r²SCAN+U gives CuMoF5 [C2/c] a volume of 13.7 Å³ per atom.